Simulation summary

| Formula | Symmetry | Method | Density [g/cm³] | Energy above competing phases [meV/atom] | Cohesive energy [eV/atom] | States at Fermi level [per eV per atom] |
|---|---|---|---|---|---|---|
| Mg2In7 | C2/m | DFT (r2SCAN) | 6.41 | 21 | 2.30 | 0.39 |